1. Sn<sub>3</sub>Ge<sub>4</sub>Si<sub>5</sub> [P3m1], -1% biaxial strain in the (0001) plane: PBE volume 24.9 Å³/atom